Calculations on the formation of CH₃* and OH* from CH₃OH* on molybdenum (110) precovered with PF₃ at an areal density of 3.6 × 10¹⁴ cm⁻² (periodic surface cell of 1.12 square nanometres) with r²SCAN+rVV10//rev-vdW-DF2 (remark: the same calculation in rev-vdW-DF2 missed its lab check on clean surfaces' barriers) yield an activation barrier from the adsorbed reactant of 1.15 eV, a reverse activation barrier from the separately adsorbed products of 3.10 eV and an energy of the transition state less that on the clean surface, both relative to the gas of -0.34 eV. Calculations on the reaction CCHCO* → CCHC* + O* on Ir(100) with r²SCAN+rVV10//rev-vdW-DF2 (remark: the same calculation in rev-vdW-DF2 missed its lab check) yield an activation barrier from the adsorbed reactant of 1.26 eV. Calculations on the reaction Rh(hfac)(CO)2* → Rh(hfac)(CO)* + CO* on Rh(211) precovered with 1.1 hfac per nm² (1.78 nm² cell, hfac: hexafluoroacetylacetonate) with r²SCAN+rVV10//rev-vdW-DF2 (remark: the same calculation in rev-vdW-DF2 missed its lab check on clean surfaces' barriers; the slab's lower magnetic state isn't used) yield an activation barrier from the adsorbed reactant of 0.11 eV and an energy of the transition state relative to the gas-phase reactant of -4.22 eV. With r²SCAN+rVV10//rev-vdW-DF2, we obtain for N₂H₄* → NH₂NH* + H* on Ru(0001) already carrying 2.9 × 10¹⁴ CH₂CHCH₂/cm² (periodic surface cell of 1.02 square nanometres) (remark: the same calculation in rev-vdW-DF2 missed its lab check on clean surfaces' barriers) an activation barrier from the adsorbed reactant of 0.77 eV, a reverse activation barrier from the separately adsorbed products of 1.74 eV and an energy of the transition state less that on the clean surface, both relative to the gas of 0.46 eV.